Computed values

amorphous InGaO_x (In/Ga = 1/2), Ga atom (bonded to 4 O; 3.62 Å from the defect) at an O vacancy (charge +2; the missing O was bonded to 3 Ga; nearest metals Ga at 1.9 Å, Ga at 2.2 Å, Ga at 2.6 Å, In at 2.8 Å and Ga at 3.1 Å) / DFT (r2SCAN) (remark: not checked against measurements; a learned potential made the glass; includes a lasting rearrangement of the glass; without the cell's charged background, about 0.2 eV higher per unit of positive charge; with the core hole its sign may differ) / initial-state Ga 1s binding-energy shift (relative to its element's mean in the defect-free film) -0.08 eV / initial-state Ga 1s binding-energy shift (relative to the same atom without the defect) -0.07 eV
amorphous indium gallium zinc oxide with an atomic ratio of In:Ga:Zn = 2:3:1, Ga atom (with a share of the trapped electrons; neighbours O at 1.86, 1.87 and 1.93 Å; nearest metal Ga at 2.47 Å; 1.64 Å from the defect) at an O vacancy holding one H (charge -1; as H on metal; the missing O was bonded to 1 In, 2 Ga and 1 Zn; nearest metals Ga at 1.6 Å, Ga at 1.8 Å, Zn at 2.5 Å, In at 2.8 Å and Ga at 3.3 Å) / DFT (r2SCAN) (remark: not checked against measurements; a learned potential made the glass; metals trap two of the electrons, and in HSE06 such forms are almost never as stable as charge +1; without the cell's charged background, about 0.2 eV higher per unit of positive charge; with the core hole its sign may differ) / initial-state Ga 1s binding-energy shift (relative to its element's mean in the defect-free film) 0.21 eV / initial-state Ga 1s binding-energy shift (relative to the same atom without the defect) 0.15 eV